crystal & symmetry & system & method & remark & result \\
\hline
BaSrBiI (barium strontium bismuth iodide) & R3m & temperature: 900, bands: hse06, carriers: electrons, doping: 19 & phonons at Γ and the response to a field (r²SCAN+rVV10) & - & static permittivity, as AMSET was given it 11.9; polar phonon's effective energy 15 meV \\
In3AlTi2Se10 (indium aluminum titanium selenide) & Cm & (001) slab & r²SCAN+rVV10 & - & surface energy 0.32 J/m2 \\
LiNiRhSb (lithium nickel rhodium antimonide) & P4/nmm & - & GGA-PBEsol & - & volume 13.6 Å³/atom \\
Ag1 Li3 Nb2 O12 Ta2 & Pn-3 & - & HSE & - & calculated least direct gap 3.66 eV; calculated band gap with spin-orbit coupling 3.56 eV; density 6.65 g/cm³; energy above competing phases 37 meV/atom \\
B3 F10 N1 O1 & P1 & - & the Bethe-Salpeter equation for an X-ray absorption spectrum (on r²SCAN's bands) & - & cross-section at the first peak of the O K edge by the Bethe-Salpeter equation 10.04 Mb \\
Ta5Mo4B2 (tantalum molybdenum boride) & Cmmm & (170) slab & r²SCAN & - & surface energy 3.28 J/m2 \\
Cd1 Sb2 Te4 & R-3m & - & r²SCAN+rVV10 & - & shear modulus 17 GPa; Young's modulus 43 GPa \\
Mo1 Nb3 O12 Pb1 Rb1 & R3m & - & r²SCAN & - & volume 14.1 Å³/atom \\
Hf3Al7Si2 (hafnium aluminum silicide) & I-4m2 & - & r²SCAN & - & volume 16.3 Å³/atom \\
copper antimony ditelluride & R-3m & - & r²SCAN & - & formation energy -0.08 eV/atom \\
Ba1 La1 N3 Nb2 O3 (100) surface & Pmc2_1 & - & r²SCAN & perhaps lowered by a distortion & surface energy 1.15 J/m2 \\
Ca2MoO5 & C2 & - & Boltzmann equation in r²SCAN & - & share of the lattice thermal conductivity that is tunnelling between modes at 300 K by the Boltzmann equation in r2SCAN 5.08 %; ratio of the best direction's lattice thermal conductivity to the worst's at 300 K by the Boltzmann equation in r2SCAN 1.69; lattice thermal conductivity in its worst direction at 300 K by the Boltzmann equation in r2SCAN 3.86 W/(m K); mean width of the phonons, as a share of their frequency, at 300 K by the Boltzmann equation in r2SCAN 2.42 %; mean lattice thermal conductivity at 300 K by the Boltzmann equation in r2SCAN 4.93 W/(m K); mean lattice thermal conductivity in r2SCAN at 300 K in grains of 20 nm 2.4 W/(m K) \\